DFT results

PET-MAD, in a cluster expansion on structures that the potential relaxed and DFT didn't run on cubic SnAlPt6 (Fm-3m, cubic), pair: Al Sn finished: share of antisites at 1000 K by a learned potential's cluster expansion = 50 %, ordering energy by a learned potential's cluster expansion = -14 meV per atom
PET-OMATPES, in a cluster expansion on structures that the potential relaxed and DFT didn't run on MnCoRhSi (F-43m), pair: Co Rh finished: share of antisites at 1000 K by a learned potential's cluster expansion = 50 %, ordering energy by a learned potential's cluster expansion = -12 meV per atom
PET-MAD, in a cluster expansion on structures that the potential relaxed and DFT didn't run on tetragonal TaTi2HfN4 (I4/mmm, tetragonal), pair: Hf Ta finished: share of antisites at 1000 K by a learned potential's cluster expansion = 50 %, ordering energy by a learned potential's cluster expansion = -7 meV per atom